* V_O + SH near the interface of a-SiO2 on a-InGaZnO4 (model no. 2), 1.2 Å into the amorphous InGaZnO4 from interface 1: DFT (r2SCAN) (remark: one site in one model; the passivant doesn't stay bonded at the defect; includes a wider rearrangement of the stack; not checked against measurements) dissociation energy into the defect plus a free SH radical (positive if bound), charge +1 conserved 4.60 eV
* V_O with SH added, near the amorphous HfO2/amorphous In2O3 interface, 0.6 Å into the amorphous In2O3 from interface 1: hybrid DFT (HSE06) (remark: one site in one model; a lower structure may be missing; the passivant doesn't stay bonded at the defect; not checked against measurements) dissociation energy into the defect plus a free SH radical (positive if bound), charge +2 conserved 0.87 eV, binding energy relative to an isolated SH radical (positive if bound) with the Fermi level at the conduction band minimum of amorphous In2O3 2.22 eV